Simulation summary

RPBE//rev-vdW-DF2 gives the reaction Ru(Me-amd)2(CO)2* → Ru(CH3NC(CH3)NCH2)(Me-amd)(CO)2* + H* on Ru(10-11) (Me-amd: N,N'-dimethylacetamidinate) (remark: this method puts whole depositions too far uphill) a ΔE_rxn (species adsorbed separately) of -0.25 eV.